Computed values

compound	space group	method	magnetization M [μ_B/atom]
Fe2PtPd	Pmmm	rSCAN	1.7